DFT results

Compound & Space group & Functional & Remark & Energy of mixing ΔE$_{mix}$ (reference states: Hf$_4$Ni$_3$Au and Hf$_4$Ni$_3$Cu, both in space group Pm) [meV per atom] \\
\hline
Hf$_8$Ni$_6$CuAu & Cm & r2SCAN+rVV10 & doubtful: it includes the strain energy of another functional's geometry & -0.565 \\